- amorphous form of GaF3, ligand transfer F* + Si(CH3)4 → CH3* + SiF(CH3)3, which hands CH3 to a top Ga atom (originally bonded to 5 F), 1.39 nm² supercell: r2SCAN+rVV10 (remark: one site of one small amorphous model; the product has a lower form) C-Ga distance of the newly formed bond in the product 1.94 Å